Calculated properties

| formula | symmetry | theory | remark | result |
|---|---|---|---|---|
| triclinic Ga1 Ge1 Na1 S3 Se1 | P1, triclinic | DFT (LDA) | doubtful: it includes the strain energy of another functional's geometry | energy of formation -0.7 eV/atom |
| rhombohedral Mg1 Pb2 Sn1 Te4 | R3m, rhombohedral | PET-MAD-S 1.6 (machine-learned potential) | - | energy of formation -0.6 eV/atom |
| tetragonal H5 In1 K2 | P4/mmm, tetragonal | DFT (PBEsol) | - | computed band gap 1.0 eV |
| rhombohedral Cd1 Cs2 Na2 P2 | R-3m, rhombohedral | SCAN+rVV10 | doubtful | hole mass (harmonic mean over directions) 1.750 m_e |